Computed values

| Formula | Case | Functional | Remark | Base-10 logarithm of the equilibrium fractional coverage of the intact adsorbate at 250 °C, without reactions |
|---|---|---|---|---|
| methyl-terminated amorphous SiO2 with residual OH (2.8 Si-CH3 and 1.4 OH per nm²), a model of SiOCH | (diethylamino)trimethylsilane adsorbed, 1.45 nm² cell, gas at 10 Pa | transition-state theory on optB88-vdW//r2SCAN+rVV10 | not checked against measurements; one patch of a glass that a learned potential made; the slab may have a lower form | -5.4 |